Compound	Theory	Remark	Reaction energy E_rxn, non-interacting separate adsorbates [eV]
the reaction CH3OH* + Cl* → CH3O* + HCl* on Ru(0001)	RPBE//rev-vdW-DF2	not checked against measurements	1.33
Langmuir–Hinshelwood step AlI(a) + H(a) → Al(a) + HI(a) on the (111) face of Mo	optB88-vdW//rev-vdW-DF2	this method puts whole depositions too far uphill	1.80